Computed values

Zr3C2N (P-31m), (10-10)-oriented surface, 14.6 Å thick by DFT-r2SCAN => density of states within about 0.2 eV of the Fermi level 0.358 states/eV per atom
tungsten molybdenum selenide WMoSe4 (Pmmn), sheet, 1 monolayer by PBE+D3(BJ) => electron affinity 3.65 eV